| formula | system | functional | remark | O 1s binding energy relative to the average for oxygen in the defect-free film [eV] |
|---|---|---|---|---|
| amorphous InGaZnO4 | O atom (of a hydroxyl; neighbours Zn at 2.02 Å (which has 5 O), Zn at 2.06 Å (5 O), In at 2.22 Å (6 O); H at 0.973 Å; 0.97 Å from the defect) at interstitial H (charge -1; as a hydroxyl; nearest metals Zn at 2.4 Å, Zn at 2.5 Å, Ga at 2.5 Å, Ga at 2.5 Å and In at 2.8 Å) | r2SCAN ΔSCF | a learned potential made the glass; metals trap two of the electrons, and in HSE06 such forms are almost never as stable as charge +1; without the cell's charged background, about 0.2 eV higher per unit of positive charge | 1.03 |